An O atom (bonded to 2 In, 1 Ga and 1 Zn; 3.11 Å from the defect) at an O vacancy holding two H (charge +2; as one H on metal and a hydroxyl; the missing O was bonded to 2 In, 1 Ga and 1 Zn; nearest metals Ga at 2.0 Å, In at 2.2 Å, Zn at 2.5 Å, In at 2.5 Å and Zn at 3.2 Å) in a-InGaZnO₄ was studied in LAK on r2SCAN geometries (remark: such values missed their lab check; a learned potential made the glass), where its electric quadrupole coupling constant C_Q of the O-17 nucleus equals -1.52 MHz.